Calculated properties

Crystal, Symmetry, System, Theory, Volume per atom [Å^3/atom]
Mg2InSbO6, R3, uniaxial strain ε = -1% along [0001], HSE06, 11.1